Calculated properties

At the MGGAC level, monoclinic Hg3Cd3MgTe7 in Cm shows a computed widest gap near the Fermi level of 1.292 eV and a computed gap between filled and empty levels of 1.292 eV.
According to DD-RSH-CAM, Re substituting for Si (site 3 of 3) in HP2-SiS2 in P21/c (1 in 12) has a computed widest gap near the Fermi level of 2.757 eV, a computed gap between filled and empty levels of 2.757 eV, a net spin moment of the cell of 1 μB and a largest spin moment on one atom of 0.609 μB.
At the r²SCAN0 level, substitutional Te on the Se site (next to 3 Pt) in trigonal PtHfS2Se2 in P3m1 (on 1 of 8 sublattice sites) shows a computed widest gap near the Fermi level of 1.677 eV and a computed gap between filled and empty levels of 1.677 eV.
According to SCAN0, orthorhombic ordered Sc0.4In0.4Ga0.2N in Immm has a computed widest gap near the Fermi level of 2.971 eV and a computed gap between filled and empty levels of 2.971 eV.
At the DD-RSH-CAM level, a neutral S vacancy defect (site 3 of 3) in trigonal Sn3TiS6Se2 in P-3m1 (periodic cell with 36 atoms) (remark: doubtful) shows a computed widest gap near the Fermi level of 0.569 eV.
At the vdW-DF-cx level, substitutional vanadium on the Zn site in cubic ordered Zn0.25Cd0.75Se in P-43m (on 1 of 4 sublattice sites) shows a computed widest gap near the Fermi level of 0.936 eV and a computed gap between filled and empty levels of 0.000 eV.
According to HSE03, substitutional Te on the Br site in a sheet of Sr2SeBr2 (on 1 of 14 sublattice sites) (remark: doubtful: the step to a band edge, which was taken from another method's bands, may not hold here) has a computed widest gap near the Fermi level of 2.433 eV.
According to HSE06, substitutional N on the C site in tetragonal TiSiC2 in P-4m2 (on 1 of 16 sublattice sites) has a computed widest gap near the Fermi level of 1.558 eV and a computed gap between filled and empty levels of 0.000 eV.
According to HSEsol, substitutional I on the Te site (site 1 of 3) in monoclinic ordered W0.5Mo0.5S0.5Te1.5 in Cm (on 1 of 12 sublattice sites) (remark: doubtful) has a computed widest gap near the Fermi level of 0.606 eV.
According to HSE06, substitutional Li on the Sn site in trigonal SnPbMgSe3 in P3m1 (on 1 of 4 sublattice sites) has a computed widest gap near the Fermi level of 0.578 eV and a computed gap between filled and empty levels of 0.000 eV.
At the HSE06 level, Al substituting for Si in a sheet of SiTe (1 in 18) shows a computed widest gap near the Fermi level of 0.741 eV and a computed gap between filled and empty levels of 0.000 eV.
At the revM11 level, triclinic W2CuSrO8 in P-1 (remark: doubtful) shows a computed widest gap near the Fermi level of 9.065 eV.
At the HSE06 level, Al substituting for Mg (4-fold site) in Mg2Zn4S5Te in P3 (1 in 6) shows a computed widest gap near the Fermi level of 3.121 eV and a computed gap between filled and empty levels of 0.000 eV.
At the HSE06 level, substitutional Ir on the Rh site in rhombohedral RhScSr3O6 in R-3c (on 1 of 4 sublattice sites) shows a computed widest gap near the Fermi level of 3.964 eV and a computed gap between filled and empty levels of 3.964 eV.
At the OFR2 level, V4O9N in P1 (middle pair) shows a computed widest gap near the Fermi level of 0.978 eV and a computed gap between filled and empty levels of 0.706 eV.
According to HSE06, a neutral Se vacancy defect (site 2 of 2) in monoclinic SnPbSSe in Cm (periodic cell with 36 atoms) has a computed widest gap near the Fermi level of 0.407 eV and a computed gap between filled and empty levels of 0.407 eV.